Computed values

Within MS1, Sr₆Ag₃AlSn₂ [C2, no. 5] (+1% uniaxial strain parallel to [001]) is found to have a D(E) averaged from about 0.4 eV below to about 0.4 eV above EF of 0.684 states/eV per atom.
Within r2SCAN, Ta₂HfSnSe₈ [C2/m, no. 12] is found to have a D(E) averaged from about 0.4 eV below to about 0.4 eV above EF of 0.315 states/eV per atom.
TaSe₂ (tantalum(IV) selenide) [R-3m, no. 166] was studied in LDA, where its D(E) averaged from about 0.4 eV below to about 0.4 eV above EF equals 0.478 states/eV per atom.
Within SOGGA11, Co₄Ni₂Pt₃ [C2/m, no. 12] is found to have a D(E) averaged from about 0.4 eV below to about 0.4 eV above EF of 1.217 states/eV per atom, a spin polarization near EF of -62.72 %, a max. atomic spin moment ms of 1.840 μB and a formation energy referenced to the P-3m1 phases of Ni₂Pt and Co₂Pt of -4.538 meV atom⁻¹.
Hf4GeC3 [Pm-3m] was studied in r2SCAN, where its D(E) averaged from about 0.4 eV below to about 0.4 eV above EF equals 0.140 states/eV per atom, its Voigt–Reuss–Hill shear modulus equals 145.7 GPa, its Hill Young's modulus EH equals 352.2 GPa, its largest normal-mode wavenumber at the simulation cell's Brillouin-zone center equals 453.3 1/cm, its formation energy referenced to the Fm-3m phases of HfC and HfGe equals 403.3 meV atom⁻¹ and its Poisson's ratio from the Hill-averaged bulk and shear moduli equals 0.209.
Within PBEsol, TiCoS₂ [P-31m, no. 162] (remark: doubtful) is found to have a D(E) averaged from about 0.4 eV below to about 0.4 eV above EF of 0.889 states/eV per atom, a spin polarization near EF of 10.54 %, a Voigt–Reuss–Hill shear modulus of 40.66 GPa, a Hill Young's modulus EH of 108.2 GPa, a largest normal-mode wavenumber at the simulation cell's Brillouin-zone center of 400.3 1/cm and a max. atomic spin moment ms of 1.351 μB.
Within LAK, Pt₃O₈ [R-3, no. 148] is found to have a D(E) averaged from about 0.4 eV below to about 0.4 eV above EF of 0.589 states/eV per atom.
Within LDA, PtTiNb₂S₈ [P3m1, no. 156] ((0001)-plane biaxial strain: +2.4%, cell clamped out of plane) is found to have a D(E) averaged from about 0.4 eV below to about 0.4 eV above EF of 0.430 states/eV per atom, an energy difference ΔE with respect to the unstrained lattice of 13.69 meV atom⁻¹ and an average in-plane normal stress (+ tensile, − compressive) of 4.824 GPa.
CuAg₂ [Fmmm, no. 69] was studied in HSE06 (remark: doubtful: the cells may differ in a second way, such as a distortion that only some of them made, so their differences needn't come from the stated change), where its D(E) averaged from about 0.4 eV below to about 0.4 eV above EF equals 0.231 states/eV per atom.
IrRhPt10 [C2/m] (+4.5% biaxial strain in the (001) plane, other dimensions held) was studied in v2-sregTM, where its D(E) averaged from about 0.4 eV below to about 0.4 eV above EF equals 1.664 states/eV per atom.
Within r2SCAN, tetragonal diplatinum silicide is found to have a D(E) averaged from about 0.4 eV below to about 0.4 eV above EF of 0.252 states/eV per atom.
Within LDA, NbAl₅ [R-3c, no. 167] is found to have a D(E) averaged from about 0.4 eV below to about 0.4 eV above EF of 0.315 states/eV per atom.
ordered ReS₀.₅Te₁.₅ [P-3m1, no. 164] was studied in LDA+SOC, where its D(E) averaged from about 0.4 eV below to about 0.4 eV above EF equals 0.797 states/eV per atom.
Within LDA, Ti₃C₂As [P6₃/mmc, no. 194] is found to have a D(E) averaged from about 0.4 eV below to about 0.4 eV above EF of 0.446 states/eV per atom.
Within PBEsol, Hf₃TaPt₈ [Immm, no. 71] is found to have a D(E) averaged from about 0.4 eV below to about 0.4 eV above EF of 0.546 states/eV per atom, a Voigt–Reuss–Hill shear modulus of 66.68 GPa, a Hill Young's modulus EH of 182.3 GPa, a largest normal-mode wavenumber at the simulation cell's Brillouin-zone center of 167.6 1/cm, a Poisson's ratio from the Hill-averaged bulk and shear moduli of 0.367 and a polycrystalline longitudinal elastic wave velocity vl of 4.089 km s⁻¹.
antiperovskite Mn₃ZnN [Pm-3m, no. 221] was studied in r2SCAN (remark: doubtful: two programs disagree under PBEsol), where its D(E) averaged from about 0.4 eV below to about 0.4 eV above EF equals 0.376 states/eV per atom and its max. atomic spin moment ms equals 3.257 μB. Measurements on Mn3ZnN (Pm-3m) find an ordered moment of 0.617 μB (cubic, for Mn, 4.2 K, Mn I site).
Within HSE06, ordered Ba₅In₀.₅Ga₀.₅ [I4/mmm, no. 139] is found to have a D(E) averaged from about 0.4 eV below to about 0.4 eV above EF of 1.199 states/eV per atom, a largest normal-mode wavenumber at the simulation cell's Brillouin-zone center of 96.81 1/cm and a formation energy referenced to the P4/mmm phases of Ba₅Ga and Ba₅In of 3.384 meV atom⁻¹.
ScTiGe [P4/nmm, no. 129] was studied in PBEsol, where its D(E) averaged from about 0.4 eV below to about 0.4 eV above EF equals 0.889 states/eV per atom and its largest normal-mode wavenumber at the simulation cell's Brillouin-zone center equals 309.3 1/cm.
Within HSE06, Hf4Zr2TiCrN4 [Imm2] is found to have a D(E) averaged from about 0.4 eV below to about 0.4 eV above EF of 0.381 states/eV per atom, a spin polarization near EF of 22.48 % and a max. atomic spin moment ms of 2.917 μB.
Within HSEsol, Pt₅S₃Se₅Te₂ [P3m1, no. 156] (-2% biaxial strain parallel to (0001)) is found to have a D(E) averaged from about 0.4 eV below to about 0.4 eV above EF of 0.125 states/eV per atom.
Ga2NP [Cm] was studied in r²SCAN+D3(BJ), where its D(E) averaged from about 0.4 eV below to about 0.4 eV above EF equals 0.061 states/eV per atom and its largest normal-mode wavenumber at the simulation cell's Brillouin-zone center equals 584.8 1/cm.
TaMo₃Au₂ [Amm2, no. 38] was studied in PBEsol, where its D(E) averaged from about 0.4 eV below to about 0.4 eV above EF equals 0.697 states/eV per atom, its Voigt–Reuss–Hill shear modulus equals 49.31 GPa, its Hill Young's modulus EH equals 138.2 GPa, its largest normal-mode wavenumber at the simulation cell's Brillouin-zone center equals 231.2 1/cm, its Poisson's ratio from the Hill-averaged bulk and shear moduli equals 0.402 and its polycrystalline longitudinal elastic wave velocity vl equals 4.501 km s⁻¹.
Within LDA, SrCo₂Al₉ [P6/mmm, no. 191] is found to have a D(E) averaged from about 0.4 eV below to about 0.4 eV above EF of 0.218 states/eV per atom.
Within LDA, Hf₂TaReS₄Se₄ [C2/m, no. 12] is found to have a D(E) averaged from about 0.4 eV below to about 0.4 eV above EF of 0.507 states/eV per atom.
Y₂HfZrSb₂ [Immm, no. 71] was studied in HSE06, where its D(E) averaged from about 0.4 eV below to about 0.4 eV above EF equals 0.764 states/eV per atom and its formation energy referenced to the I4/mmm phases of YZrSb and YHfSb equals -2.523 meV atom⁻¹.
Within r²SCAN+D3(BJ), 4Hb-TaS2 [P63/mmc] (-1% biaxial strain in the (0001) plane) is found to have a D(E) averaged from about 0.4 eV below to about 0.4 eV above EF of 0.496 states/eV per atom, an energy difference ΔE with respect to the unstrained lattice of 3.128 meV atom⁻¹ and an average in-plane normal stress (+ tensile, − compressive) of -2.654 GPa.
MnAlIn [Imma, no. 74] was studied in r²SCAN+SOC (remark: not the ground state), where its D(E) averaged from about 0.4 eV below to about 0.4 eV above EF equals 0.503 states/eV per atom, its max. atomic spin moment ms equals 3.256 μB and its magnitude of the largest atomic orbital magnetic moment equals 0.009 μB.
SrCaAl₄Pt₂Pb₂ [Amm2, no. 38] was studied in HISS, where its D(E) averaged from about 0.4 eV below to about 0.4 eV above EF equals 0.270 states/eV per atom, its Voigt–Reuss–Hill shear modulus equals 35.84 GPa, its Hill Young's modulus EH equals 92.73 GPa, its largest normal-mode wavenumber at the simulation cell's Brillouin-zone center equals 345.5 1/cm, its formation energy referenced to the I4mm phases of SrAl₂PtPb and CaAl₂PtPb equals 4.742 meV atom⁻¹ and its Poisson's ratio from the Hill-averaged bulk and shear moduli equals 0.294.
Ru3RhSn8 [P422] (+2% biaxial strain in the (100) plane, other dimensions held) was studied in AM05, where its D(E) averaged from about 0.4 eV below to about 0.4 eV above EF equals 0.599 states/eV per atom.
Within optB86b-vdW, V3MoS5Se3 [P3m1] is found to have a D(E) averaged from about 0.4 eV below to about 0.4 eV above EF of 0.396 states/eV per atom, a spin polarization near EF of -18.09 % and a max. atomic spin moment ms of 0.779 μB.
Within HSE06, cubic perovskite PbMoO₃ [Pm-3m, no. 221] is found to have a D(E) averaged from about 0.4 eV below to about 0.4 eV above EF of 0.357 states/eV per atom and a largest normal-mode wavenumber at the simulation cell's Brillouin-zone center of 618.4 1/cm.
Ru₃ZnSiGe [I4/mmm, no. 139] was studied in rev-vdW-DF2, where its D(E) averaged from about 0.4 eV below to about 0.4 eV above EF equals 0.600 states/eV per atom.